| crystal | space group | system | functional | remark | electron affinity [eV] | experiment |
|---|---|---|---|---|---|---|
| Ca4ZnO5 | I4/m, No. 87 | (110) surface plane, slab thickness = 10.6 Å | PBE | - | 1.40 | - |
| wurtzite CdSe | P63mc | (11-20) surface, 8.6 Å film | HSE06@PBE | - | 4.09 | CdSe (wurtzite, P63mc): electron affinity = 4.95 eV (300 K) |
| hieratite (K2SiF6) | - | (110) surface plane, slab thickness = 5.7 Å | PBE | - | 1.48 | - |
| MgZnSe2 | R3m | (11-20) surface, 12.4 Å film | r2SCAN | - | 3.51 | - |
| WS2 | - | Mo(W) in a sheet, on 1 of 12 sublattice sites | HSE03 | - | 3.95 | - |
| SnGe4SeTe4 | R3m, No. 160 | (11-20) surface plane, slab thickness = 6.3 Å | LDA | - | 4.47 | - |
| PbSnTe3 | R3m, No. 160 | (11-20) surface plane, slab thickness = 6.5 Å | optB88-vdW | - | 4.66 | - |
| InGa2Al2Sb5 | Imm2, No. 44 | (100) surface plane, slab thickness = 6.7 Å | PBE | - | 4.56 | - |
| AgBiS | Pnma | (010) surface, 6.6 Å film | PBEsol | - | 4.38 | - |
| AlN | Fm-3m, No. 225 | (110) surface plane, slab thickness = 4.3 Å | LAK | - | 4.30 | AlN (P63mc): electron affinity = 1.9 eV |
| ordered Ga0.8Al0.2P | I-4m2, No. 119 | (100) surface plane, slab thickness = 3.9 Å | PBEsol | - | 3.83 | - |
| zincblende GaSb | - | (110) surface plane, slab thickness = 13.0 Å | HSE06 | - | 3.78 | electron affinity = 4.06 eV (single crystal, (110) face, photoelectric threshold minus gap) |
| Li9Bi2Sb | Immm | (001) surface, 14.0 Å film | r2SCAN | - | 2.82 | - |
| GaS | R-3m, No. 166 | two-dimensional (2D) nanosheet, layer number N = 1 | r2SCAN+D4 | - | 3.48 | - |
| BaLiTeF | P4/nmm, No. 129 | (100) surface plane, slab thickness = 6.7 Å | PBE | - | 2.20 | - |
| 4H-SiC | - | (10-10) surface plane, hydrogen-terminated film, 8.0 Å thick | PBE | - | 2.27 | - |
| SiGeO4 | P21 | (100) surface, 4.3 Å film | PBE | - | 3.40 | - |
| ZrGeO4 | I41/a, No. 88 | (001) surface plane, slab thickness = 7.9 Å | r2SCAN | - | 3.33 | - |
| BiSbSeTe2 | R3m, No. 160 | two-dimensional (2D) nanosheet, layer number N = 1 | PBE | - | 4.37 | - |
| beta-GaSe | P63/mmc, No. 194 | two-dimensional (2D) nanosheet, layer number N = 1 | PBEsol+D3 | - | 3.62 | GaSe (phase not stated): electron affinity = 3.35 eV |
| orthorhombic MgSiN2 | Pna21, No. 33 | (100) surface plane, slab thickness = 7.9 Å | PBE0@PBE | - | 1.91 | - |
| zincblende HgSe | F-43m, No. 216 | (110) surface plane, slab thickness = 6.5 Å | PBEsol | - | 4.61 | - |
| Ge2Sb2Te5 | Cm, No. 8 | (010) surface plane, slab thickness = 12.0 Å | optB88-vdW | - | 4.09 | - |
| rocksalt KCl | Fm-3m, No. 225 | (110) surface plane, slab thickness = 8.8 Å | HSE06@PBE | - | 1.21 | KCl (Fm-3m): electron affinity = 0.38 eV (single crystal, additively coloured crystal with K colloids, 300-450 C, assuming metal work function 2.2 eV, electronic conductivity temperature dependence) |
| Mg6SiSnGe | Imm2, No. 44 | (100) surface plane, slab thickness = 4.6 Å | PBE | - | 3.32 | - |
| ZrPtS2Se2 | Pm, No. 6 | two-dimensional (2D) nanosheet, layer number N = 1 | PBE+D3(BJ) | doubtful | 4.72 | - |
| BiSbSTe2 | - | two-dimensional (2D) nanosheet | PBEsol | - | 4.43 | - |
| ordered InTe0.5Se0.5 | Cm, No. 8 | two-dimensional (2D) nanosheet, layer number N = 1 | r2SCAN+D3(BJ) | doubtful | 4.10 | - |
| H2FeO2 | P-3m1 | sheet, 3 layers | r2SCAN+rVV10 | - | 0.99 | - |
| rocksalt PbSe | - | (110) surface plane, slab thickness = 13.2 Å | r2SCAN | - | 3.57 | PbSe (Fm-3m): electron affinity = 4.2 eV |
| ordered In0.8Al0.2P | R3m, No. 160 | (11-20) surface plane, slab thickness = 6.1 Å | LDA | - | 4.95 | - |
| ZnSnO3 | C2/m, No. 12 | (001) surface plane, slab thickness = 12.0 Å | optB88-vdW | - | 6.33 | - |